Calculations on a (001) film of NiAu (about 14 Å thick, with Ag for the outermost Au) with HSE06 yield a calculated bandgap of 0.00 eV. Calculations on Cs3Rb2I5(100) in C2/m (22.9 Å thick) with HISS yield a calculated bandgap of 4.16 eV.